DFT results

Calculations on a two-dimensional (2D) nanosheet of H$_2$FeO$_2$ (in-plane strain: -0.5%, biaxial) with r2SCAN+rVV10 yield an ionization potential of 1.2 eV.

With PBE, we obtain for a two-dimensional (2D) nanosheet of GeSb$_2$STe$_3$ (remark: doubtful) an ionization potential of 5.3 eV.

Calculations on a two-dimensional (2D) nanosheet of SnSSe with PBE (remark: doubtful) yield an ionization potential of 6.0 eV.

With PBEsol, we obtain for a sheet of CrCl3 (+1.5% biaxial strain in its plane) an ionization potential of 6.5 eV.

With SCAN, we obtain for a two-dimensional (2D) nanosheet of GeTaVS$_6$ (uniaxial strain of +3% in the sheet plane, transverse to the shortest primitive vector) an ionization potential of 5.7 eV.

Calculations on a two-dimensional (2D) nanosheet of Bi$_3$SbTe$_6$ with HSE06 yield an ionization potential of 5.5 eV.

Calculations on a two-dimensional (2D) nanosheet of HgBiSeS$_2$ with HSE06@PBE yield an ionization potential of 5.4 eV.

Calculations on a two-dimensional (2D) nanosheet of MoS$_2$ (uniaxially strained by -2% along a shortest lattice vector) with r2SCAN yield an ionization potential of 6.1 eV.

With HSE06, we obtain for a two-dimensional (2D) nanosheet of ZrSe$_2$ an ionization potential of 6.0 eV.

Calculations on a two-dimensional (2D) nanosheet of BN with PBE+D4 yield an ionization potential of 5.9 eV.

With LAK, we obtain for a two-dimensional (2D) nanosheet of WSeS (uniaxially strained by +2.25% along a shortest lattice vector) (remark: doubtful) an ionization potential of 5.4 eV.

With PBEsol, we obtain for a two-dimensional (2D) nanosheet of PbI$_2$ an ionization potential of 6.3 eV.

With rev-vdW-DF2, we obtain for a two-dimensional (2D) nanosheet of ordered GeSe$_{0.5}$Te$_{0.5}$ an ionization potential of 4.5 eV.

Calculations on a two-dimensional (2D) nanosheet of ordered Sn$_{0.5}$Ge$_{0.5}$O$_2$ (uniaxially strained by +0.8% along a shortest lattice vector) with rSCAN yield an ionization potential of 8.9 eV.

Calculations on a sheet of W3MoS7Te with revTPSS (remark: doubtful) yield an ionization potential of 5.3 eV.

With HSE06@PBE, we obtain for a two-dimensional (2D) nanosheet of SnS$_2$ an ionization potential of 7.3 eV.

Calculations on a sheet of VTe2 with RPBE yield an ionization potential of 5.1 eV.

With PBE, we obtain for a two-dimensional (2D) nanosheet of MnI$_2$ (uniaxially strained by -2% along a shortest lattice vector) an ionization potential of 5.2 eV.

Calculations on a two-dimensional (2D) nanosheet of ordered Mg$_{0.5}$Cd$_{0.5}$Cl$_2$ (uniaxial strain of -2% in the sheet plane, transverse to the shortest primitive vector) with HSE06@PBE yield an ionization potential of 8.8 eV.

With LDA, we obtain for a two-dimensional (2D) nanosheet of Sb$_2$S$_3$ (ε$_{xx}$ = +4.8%, other strain components zero, x ∥ shortest lattice vector) an ionization potential of 5.9 eV.

Calculations on a two-dimensional (2D) nanosheet of ordered MoS$_{1.5}$Se$_{0.5}$ (in-plane strain: +0.5%, biaxial) with revPBE (remark: doubtful) yield an ionization potential of 5.4 eV.

With PBEsol, we obtain for a two-dimensional (2D) nanosheet of CdSn$_5$O$_6$ (lattice parameters set to MgSn$_5$O$_6$ values) (remark: doubtful) an ionization potential of 5.0 eV.

With PBEsol, we obtain for a sheet of BiSb3Se3Te3 (+1.2% biaxial strain in its plane) (remark: doubtful) an ionization potential of 5.1 eV.

With PBE, we obtain for a two-dimensional (2D) nanosheet of ZrTiSnSe$_6$ (in-plane strain: -1.2%, biaxial) an ionization potential of 5.6 eV.

Calculations on a two-dimensional (2D) nanosheet of CdTeMoO$_6$ (uniaxial strain of -3% in the sheet plane, transverse to the shortest primitive vector) with r2SCAN yield an ionization potential of 8.3 eV.

With PBEsol, we obtain for a two-dimensional (2D) nanosheet of Sb$_2$SeTe$_2$ (in-plane strain: +2.4%, biaxial) (remark: doubtful) an ionization potential of 5.1 eV.

Calculations on a two-dimensional (2D) nanosheet of ordered InTe$_{0.5}$Se$_{0.5}$ (in-plane strain: +3%, biaxial) with PBEsol (remark: doubtful) yield an ionization potential of 5.8 eV.

With HSE06, we obtain for a two-dimensional (2D) nanosheet of InS (uniaxial strain of +0.8% in the sheet plane, transverse to the shortest primitive vector) an ionization potential of 6.9 eV.

With PBE, we obtain for a sheet of YLuCl6 (+1.5% biaxial strain in its plane) an ionization potential of 8.4 eV.

Calculations on a two-dimensional (2D) nanosheet of HfZr$_2$S$_6$ (uniaxial strain of +3% in the sheet plane, transverse to the shortest primitive vector) with PBEsol yield an ionization potential of 6.3 eV.

With PBE, we obtain for a sheet of HfSn2S5Se (-1.2% biaxial strain in its plane) an ionization potential of 6.0 eV.

Calculations on a two-dimensional (2D) nanosheet of GaSe with PBEsol yield an ionization potential of 5.9 eV.